{"compound": "LaRu2AlC", "space_group": "Cmcm, no. 63", "method": "DFT-r2SCAN", "electrons per atom (filled shells, La 5d)": 2.1, "band centre from the Fermi level (filled shells, La 5d) [eV]": -2.72, "electrons per atom (filled shells, La 4f)": 0.2, "band centre from the Fermi level (filled shells, La 4f) [eV]": -2.04, "electrons per atom (filled shells, Ru 4d)": 7.3, "band centre from the Fermi level (filled shells, Ru 4d) [eV]": -2.56}
{"compound": "Pd3CuGa", "space_group": "Cmcm, no. 63", "method": "DFT-r2SCAN", "electrons per atom (filled shells, Ga 4p)": 2.2, "band centre from the Fermi level (filled shells, Ga 4p) [eV]": -4.20}
{"compound": "La2Pd4In3", "space_group": "Cmce", "method": "DFT-r2SCAN", "electrons per atom (filled shells, In 5s)": 1.1, "band centre from the Fermi level (filled shells, In 5s) [eV]": -5.95, "electrons per atom (filled shells, In 5p)": 2.1, "band centre from the Fermi level (filled shells, In 5p) [eV]": -2.64}
{"compound": "Ba2Pd6AsP", "space_group": "R-3m", "method": "DFT-r2SCAN", "electrons per atom (filled shells, Ba 5p)": 6.0, "band centre from the Fermi level (filled shells, Ba 5p) [eV]": -13.65, "electrons per atom (filled shells, Pd 4d)": 9.4, "band centre from the Fermi level (filled shells, Pd 4d) [eV]": -2.88, "electrons per atom (filled shells, As 4s)": 1.6, "band centre from the Fermi level (filled shells, As 4s) [eV]": -11.91}
{"compound": "CaTeO3", "space_group": "P21", "method": "DFT-r2SCAN", "electrons per atom (filled shells, Te 5s)": 1.3, "band centre from the valence band top (filled shells, Te 5s) [eV]": -7.96, "electrons per atom (filled shells, Te 5p)": 2.0, "band centre from the valence band top (filled shells, Te 5p) [eV]": -3.84, "electrons per atom (filled shells, O 2p)": 5.1, "band centre from the valence band top (filled shells, O 2p) [eV]": -2.08}
{"compound": "hexagonal cadmium hydroxide", "method": "r2SCAN+rVV10", "electrons per atom (filled shells, Cd 4d)": 9.9, "band centre from the valence band top (filled shells, Cd 4d) [eV]": -5.95, "electrons per atom (filled shells, O 2p)": 5.2, "band centre from the valence band top (filled shells, O 2p) [eV]": -2.85, "electrons per atom (filled shells, H 1s)": 0.3, "band centre from the valence band top (filled shells, H 1s) [eV]": -5.61}
{"compound": "ordered PtSb0.5As0.5", "space_group": "P3m1, no. 156", "method": "DFT-r2SCAN", "electrons per atom (filled shells, As 4s)": 1.7, "band centre from the Fermi level (filled shells, As 4s) [eV]": -11.45, "electrons per atom (filled shells, As 4p)": 3.4, "band centre from the Fermi level (filled shells, As 4p) [eV]": -4.00}
{"compound": "LuNi2Si2", "space_group": "I4/mmm, no. 139", "method": "DFT-r2SCAN", "electrons per atom (filled shells, Si 3p)": 3.1, "band centre from the Fermi level (filled shells, Si 3p) [eV]": -3.91}